Simulation summary

Task: estimate the DD-RSH-CAM result for Bi substituting for Zn in cubic ordered ZnSe0.25S0.75 [P-43m] (an ordered alloy).
Answer: closest bismuth–sulfur distance, charge state -1 2.71 Å and off-center displacement of Bi (charge state -1) 0.71 Å